Computed values

Calculations on Mg3Sc2Au2Zn (space group P-4m2) with HSE06 hybrid DFT yield a computed energy gap of 0.00 eV.

Calculations on In3PO7 (space group R3m) with TASK yield a computed energy gap of 3.98 eV.